Simulation summary

| formula | symmetry | case | functional | local magnetic moment on Cu [Bohr magnetons] | relaxation volume [Å^3] | minimum Cu-Hf distance [Å] |
|---|---|---|---|---|---|---|
| Hf | P6_3/mmc | copper interstitial defect (Cu_i) | r2SCAN | 0.0 | 17.9 | 2.40 |